Q: What does r2SCAN ΔSCF give for a Ga atom (neighbours O at 1.81, 1.82 and 1.90 Å; H at 1.62 Å; nearest metal Ga at 3.15 Å; 1.62 Å from the defect) at an O vacancy holding one H (charge +1; as H on metal; the missing O was bonded to 2 In and 1 Ga; nearest metals Ga at 1.7 Å, In at 2.1 Å, In at 2.3 Å, Ga at 3.4 Å and Ga at 3.5 Å) in non-crystalline In-Ga oxide of metal composition In:Ga = 1:2 (remark: not checked against measurements; a learned potential made the glass; without the cell's charged background, about 0.2 eV higher per unit of positive charge)?
A: The Ga 2p XPS binding energy shift vs. the mean over Ga atoms in the defect-free film is 0.27 eV.

Q: What does transition-state theory on HSE06-D3(BJ)//r2SCAN+rVV10 give for the reaction SiH2CH3* → SiH(CH3)* + H* (decomposition of an adsorbed fragment; the group's H moves to a surface Ge atom that is two bonds from its site, and its Si atom bonds to a surface Ge atom that is two bonds from its site) at the two atoms of one dimer (Ge-SiH2CH3 and Ge-H) on clean Ge(001)-(2×1) apart from the reaction site (2.56 nm² cell) (remark: r2SCAN+rVV10 missed its lab check on barriers; may be too high, as neighbouring dimers tilt alike at a saddle)?
A: The log10 of the rate constant in s⁻¹ at 300 °C is 3.8, the log10 of the rate constant in s⁻¹ at 400 °C is 5.0 and the log10 of the rate constant in s⁻¹ at 500 °C is 5.9.

Q: What does PBE0-D3(BJ)//ωB97X-D3(BJ) give for the gas-phase insertion MoCp2Cl2 + SiF2 → Mo(SiClF2)Cp2Cl (remark: the same calculation in ωB97M-V missed its lab check on transition metals' reaction enthalpies)?
A: The 298 K reaction enthalpy is -270.2 kJ mol⁻¹.

Q: What does r2SCAN+rVV10 give for a wurtzite-type AlN(0001) capacitor with Ti-terminated TiN(111) electrodes at zero bias (8 cation planes thick, rock-salt TiN strained to fit the film, abrupt single-domain model, with 1/3 N removed for each outermost cation at its top interface, polarized toward the top interface, at the interface that the polarization points away from) (remark: not checked against measurements)?
A: The height of the first electrode layer above the film's outermost cations is 2.62 angstrom, the buckling of the first electrode layer is 0.00 angstrom, the net Bader charge on the half of the electrode adjacent to the interface is 5.23 e/nm², the mean Bader charge on the outermost nitrogen atoms of the film is -2.28 e and the maximum vertical offset Δz of the film's N from its outermost cations (positive toward the electrode) is 0.58 angstrom.

Q: What does rev-vdW-DF2 give for the band of the Si-H stretch of SiH bonded to three Si (the higher in wavenumber of 2 such; 3 modes per cell) at the reacting site after the step GaCl3(g) → GaCl2* + Cl* (at two bonded surface atoms (bare Si and bare Si)) on otherwise H-terminated Si(110) (1.3 nm² cell) (remark: the product may have lower forms)?
A: The harmonic vibrational frequency (intensity-weighted average) is 2106 cm-1.

Task: estimate the ωB97X-D3(BJ) result for the product complex of the gas-phase protolysis Rh(hfac)(CO)2 + HI → RhI(CO)2 + Hhfac (singlet; Hhfac: hexafluoroacetylacetone (enol), hfac: hexafluoroacetylacetonate).
Answer: Rh–O separation for the bond that undergoes scission in the reaction 2.14 angstrom, MBO(Rh–O) for the bond broken during the reaction 0.16, H–I separation for the bond that undergoes scission in the reaction 2.72 angstrom, MBO(H–I) for the bond broken during the reaction 0.10, r(Rh–I) for the bond made in the reaction 2.61 angstrom and rhodium-iodine bond order from Mayer analysis for the bond that the reaction forms 0.72

Task: estimate the rev-vdW-DF2 result for Co(CO)3(NO) adsorbed on Al/Co-terminated CoAl(110) precovered with 14.3 Al per nm² (0.91 nm² cell) (remark: the surface itself rearranges; the layer rearranges into a lower form than its reference; an adsorbed state may be short-lived).
Answer: adsorption-induced work function change 0.75 eV and ω_max of the adsorbate (harmonic) 2021 cm-1

Task: estimate the PBEsol result for Ru randomly substituted for W in tungsten (W) (Im-3m, No. 229) (3.0 per 100 lattice sites).
Answer: typical nearest-neighbor distance d(Ru–Ru) 5.32 angstrom, typical dNN(Ru→W) 2.72 angstrom and typical nearest-neighbor distance d(W–W) 2.71 angstrom

Q: What does DD-RSH-CAM give for Pd in an interstitial position (Pd_{i}) in zinc-blende cadmium sulfide (F-43m, No. 216) (remark: a lower state may be missing; a further charge may be stable; this method missed its lab check)?
A: The lowest charge state that is stable is 0.00 e.

Task: estimate the rev-vdW-DF2 result for the band of the symmetric N-C stretch of CH3 bonded to N (one mode per cell) at the reacting site after the step SiMe3(NMe2) → SiMe3* + NMe2* on pristine m-HfO2(-111) surface (1.3 nm² cell) (remark: not checked against measurements; the product may have lower forms).
Answer: integrated IR absorption intensity per cell, polarised along the surface normal 45 km/mol

Q: What does HSE06-D3(BJ)//r2SCAN+rVV10 give for the reaction Zr(OiPr)* + iPrOH(g) → Zr(OiPr)2* + H* (on O) at a top Zr atom (originally bonded to 6 O) on pristine monoclinic ZrO2(-111) (1.33 nm² cell) (remark: not checked against measurements)?
A: The reaction energy of ligand uptake is -1.65 eV.

Q: What does r2SCAN on r2SCAN+rVV10 geometries give for a surface Ti atom (bonded to 2 F and 4 O, and to O of the adsorbate; 1.5 Å below the adsorbate-free surface's top heavy atom) beside intact adsorbed EtOH on fluorinated anatase TiO2 (101) with 5.2 terminal F per nm² plus 5.2 bridging F per nm² (coverage 0.86 per nm²) (remark: less sure, as electrons probably drifted into a level that the hole pulls down)?
A: The final-state partial charge on Ti from Bader analysis, including the charge of the core hole is 2.17 e.

Q: What does r2SCAN give for Si on C's site near the interface of nitrided SiO2 on the polar faces of 4H-SiC (0.4 Å into the 4H-SiC from interface 2, the C face, (000-1), of 4H-SiC against nitrided SiO2, at a site bonded to 1 O + 3 Si) (remark: one site in one model; includes a wider rearrangement of the stack; not converged with the cell's size; the same calculation in HSE06 missed its lab check)?
A: The Hubbard U of the defect level, U_eff, with q = +1 as the middle charge state is 0.67 eV.

Task: estimate the HISS result for a S-on-Zn antisite (SZn) in zinc-blende ZnS (F-43m, No. 216) (net spin 0 μB at charge +2 and 1 μB at charge +1) (remark: the spin is unsure; a lower electronic state was found; such barriers missed their lab check, and real ones can be far lower).
Answer: electron capture barrier from Marcus theory (initial charge state +2) 1.00 eV, classical activation energy for hole capture at charge +1, from the CC diagram 0.09 eV and Marcus-theory energy barrier to hole capture, initial charge +1 0.08 eV

Q: What does PBEsol (partly with r2SCAN force constants) + T-matrix and Boltzmann transport give for In replacing Zn (InZn) in zinc telluride (ZnTe) (F-43m, No. 216) (charge +1, no free-carrier scattering, 1e20 defects/cm³) (remark: the same calculation in r2SCAN missed its lab check on dopants that give free carriers; the defect's scattering is probably a little low; the change in the bonds probably reaches beyond the atoms calculated)?
A: The drop in κ_lat at room temperature is 16 % and the defect-induced thermal resistivity at room temperature is 8.9 m K/kW.

Task: estimate the r2SCAN ΔSCF on r2SCAN+rVV10 geometries result for a C atom (bonded to 3 F and I) of intact adsorbed CF3I on bare Cu(111) (coverage 1.14 per nm²) (remark: not checked against measurements).
Answer: vacuum-referenced C 1s BE shift (adsorbate-free substrate's work function added) from the gas-phase CF3I value for C with bonds to 3 F and I -4.67 eV, initial-state part of the C 1s shift (relative to C bonded to 3 F and I in gaseous CF3I, after adding the adsorbate-free surface's work function) -0.37 eV and final-state (screening) part of the C 1s shift (relative to C bonded to 3 F and I in gaseous CF3I, after adding the adsorbate-free surface's work function) -4.30 eV